DFT results

* Br6 Cs2 Mg1 Sr1 (Fm-3m): vdW-DF2 (remark: doubtful: it includes the strain energy of another functional's geometry) formation energy from the elements -2.28 eV/atom
* SnPtS2Se2 (Cm): r²SCAN+D3(BJ) formation energy from the elements -0.50 eV/atom
* Bi2 O10 Se3 (C2/c): hybrid DFT (HSE06) (remark: doubtful: it includes the strain energy of another functional's geometry) formation energy from the elements -0.94 eV/atom
* Ga2 In3 N5 (R3m): r²SCAN+D4 formation energy from the elements -0.29 eV/atom
* Co8 Ti1 (I4/mmm): SevenNet-0 (machine-learned potential) formation energy from the elements -0.10 eV/atom
* Cd2 K2 S1 Se2 (C2/m): DFT (r2SCAN) formation energy from the elements -1.06 eV/atom
* Ge2 Pd1 Pt3 (Pmc21): MACE-MPA-0 (machine-learned potential) (remark: doubtful: it relaxed to a cell whose proportions differ from the given one's by over 8%) formation energy from the elements -0.42 eV/atom
* Ag2 Cu1 (Fmmm): DFT (r2SCAN) formation energy from the elements 0.04 eV/atom
* Hf2 Ta1 Te6 (C2/m): rVV10 formation energy from the elements -0.56 eV/atom
* HgPb2Br4 (C2/m): r²SCAN+rVV10 formation energy from the elements -0.99 eV/atom
* Ca4PdPt3In2 (P1): PET-OMAD-S (machine-learned potential) formation energy from the elements -0.82 eV/atom
* Ag5 In4 (P-1): hybrid DFT (HSE06) (remark: doubtful: it includes the strain energy of another functional's geometry) formation energy from the elements -0.02 eV/atom
* Pt1 Sb2 Sr1 (Cmcm): PET-OMat-S (machine-learned potential) formation energy from the elements -0.74 eV/atom
* C2 Nb1 Ta1 (R3m): N12 (remark: doubtful: it includes the strain energy of another functional's geometry) formation energy from the elements -0.58 eV/atom
* TaMoS4 (Pc), sheet, 1 layer: r²SCAN+SOC (remark: doubtful: it includes the strain energy of another functional's geometry) formation energy from the elements -1.08 eV/atom
* Al7 Hg2 In1 Sb8 Te2 (Pm): DFT (r2SCAN) formation energy from the elements -0.24 eV/atom